Computed values

Task: estimate the transition-state theory on r2SCAN+rVV10 result for the reaction H2 → H* + H* on bare W(110) (1.13 nm² cell, gas at 10 Pa) (remark: this method missed its lab check on barriers).
Answer: common logarithm of the rate coefficient for the reverse process (per second) at 250 °C 2.4 and log10 of the reaction probability at 250 °C 0.0

Q: What does transition-state theory on r2SCAN+rVV10 give for the reaction [C2H3O2]* + HfCl4 → Cl* + [C2H3O2]HfCl3* at a full inhibitor layer of acetic acid (bound by AcOH → C2H3O2* + ½ H2; 7.6 per nm²) on bare (0001) face of ruthenium (1.57 nm² supercell, gas pressure 10 Pa) (remark: not checked against measurements; a chelated product may be lower; a product has no bond to the surface, and might desorb; with estimated vibrations)?
A: The common logarithm of the rate coefficient for the reverse process (per second) at 250 °C is -3.6.